Within r2SCAN, the (10-10) surface of TiCu3Al2 [P63/mmc] (3.5 Å film) is found to have a mean nearest-neighbor separation of 2.445 Å, a distance between the top and bottom atomic planes of the slab of 2.584 Å and a min. internuclear distance of 2.372 Å.
Within PBEsol+D3, the (11-20) surface of BaLaNO [R3m] (5.7 Å film) (remark: doubtful: it includes the strain energy of another functional's geometry) is found to have a surface energy per unit area of 1.31 J/m².